Computed values

| formula | space group | functional | result |
|---|---|---|---|
| Cs2PdI2Cl4 | I4/mmm, no. 139 | r2SCAN+rVV10 | bandgap pressure coefficient α_P -129 meV/GPa; computed bandgap volume deformation potential α_V 2.57 eV; computed V(∂E_g^dir/∂V) 1.74 eV; B 19.9 GPa |
| SrCa3Zn2 | P4mm, no. 99 | r2SCAN meta-GGA | volume per atom 31.9 Å^3/atom |
| ZrTaSe4 | P2/m, no. 10 | r2SCAN+rVV10 | R at λ = 450 nm 26 %; R at λ = 550 nm 38 %; R at λ = 633 nm 43 %; R at λ = 650 nm 42 % |
| CuMn5S8 | F-43m | r2SCAN meta-GGA | real relative permittivity (n² − k²) at 633 nm 5.5; imaginary part of the dielectric function at 633 nm 9.3 |